First-principles data

At the r2SCAN level, hcp Ru (101̄3)[12̄10] symmetric tilt grain boundary containing Mg (A = 0.67 nm² per solute) (remark: this method missed its lab check) shows an impurity segregation energy from substitutional solution in bulk ruthenium, energetically most favourable site (negative if bound) of -0.66 eV.